When the S(C)–S(C) center in diamond (carbon) (in its lowest form at each charge) is calculated with DD-r²SCAN, the lowest principal value of the elastic dipole tensor for q = +2, EF = E_VBM (positive = expansive) is 48.0 eV, the intermediate principal double-force moment of the defect (elastic dipole, positive = expansive), charge +2, Fermi level at the top of the valence band is 48.0 eV and the largest principal value of the elastic dipole tensor in charge state +2 with the Fermi level at the VBM (positive for lattice expansion) is 58.5 eV.
When the Mg(Si)–Li(i) center in low quartz (silicon(IV) oxide) (in its lowest form at each charge) is calculated with HSEsol (remark: the supercell may bias an open shell's anisotropy; not checked against measurements), the lowest principal value of the force dipole tensor at defect charge q = 0 (positive when it dilates the crystal) is -0.6 eV, the second-largest principal component of the elastic dipole tensor for charge state 0 (positive if the defect expands the lattice) is 4.3 eV and the highest principal component of the elastic dipole tensor, P_max (charge state 0, positive for expansion of the host) is 10.2 eV.
We ran PBEsol on the Sn(B)–V(B) center in zincblende boron nitride (in the lowest form on its migration path) (remark: not checked against measurements) and found that its lowest principal value of the elastic dipole tensor for q = -2, EF = E_VBM (positive = expansive) is 18.0 eV, its intermediate principal double-force moment of the defect (elastic dipole, positive = expansive), charge -2, Fermi level at the top of the valence band is 45.4 eV and its largest principal value of the elastic dipole tensor in charge state -2 with the Fermi level at the VBM (positive for lattice expansion) is 56.1 eV.
When the Cd(Ga)–Cd(Ga) center in zincblende gallium monophosphide (in its lowest form at each charge) is calculated with HSE06 (remark: not checked against measurements), the lowest principal value of the elastic dipole tensor for q = -1, EF = E_VBM (positive = expansive) is 4.1 eV, the intermediate principal double-force moment of the defect (elastic dipole, positive = expansive), charge -1, Fermi level at the top of the valence band is 12.2 eV and the largest principal value of the elastic dipole tensor in charge state -1 with the Fermi level at the VBM (positive for lattice expansion) is 12.7 eV.
When interstitial S in theta-Al2O3 in C2/m (in the lowest form on its migration path) is calculated with PBEsol (remark: not checked against measurements), the lowest principal value of the elastic dipole tensor for q = -2, EF = E_VBM (positive = expansive) is 3.6 eV, the intermediate principal double-force moment of the defect (elastic dipole, positive = expansive), charge -2, Fermi level at the top of the valence band is 28.7 eV and the largest principal value of the elastic dipole tensor in charge state -2 with the Fermi level at the VBM (positive for lattice expansion) is 39.9 eV.
When the Al(Si)–N(O) center in sinoite (disilicon dinitride oxide) (in its lowest form at each charge) is calculated with r2SCAN (remark: the pair may not be bound; the supercell may bias an open shell's anisotropy; not checked against measurements), the lowest principal value of the elastic dipole tensor for q = -1, EF = E_VBM (positive = expansive) is 7.9 eV, the intermediate principal double-force moment of the defect (elastic dipole, positive = expansive), charge -1, Fermi level at the top of the valence band is 10.1 eV and the largest principal value of the elastic dipole tensor in charge state -1 with the Fermi level at the VBM (positive for lattice expansion) is 13.1 eV.
We ran HSE06 on the N(O)–Y(Hf) center in HfO2 (hafnium dioxide) in #29 (in its lowest form at each charge) (remark: the supercell may bias an open shell's anisotropy; not checked against measurements) and found that its lowest principal value of the elastic dipole tensor for q = +1, EF = E_VBM (positive = expansive) is 8.5 eV, its intermediate principal double-force moment of the defect (elastic dipole, positive = expansive), charge +1, Fermi level at the top of the valence band is 16.4 eV and its largest principal value of the elastic dipole tensor in charge state +1 with the Fermi level at the VBM (positive for lattice expansion) is 24.6 eV.
When the Ga(Sn)–Sb(Sn) center in cassiterite (tin(IV) oxide) (in its lowest form at each charge) is calculated with DD-r²SCAN (remark: the pair may not be bound; the supercell may bias an open shell's anisotropy; not checked against measurements), the lowest principal value of the elastic dipole tensor for q = +2, EF = E_VBM (positive = expansive) is -14.0 eV, the intermediate principal double-force moment of the defect (elastic dipole, positive = expansive), charge +2, Fermi level at the top of the valence band is -7.9 eV and the largest principal value of the elastic dipole tensor in charge state +2 with the Fermi level at the VBM (positive for lattice expansion) is 2.6 eV.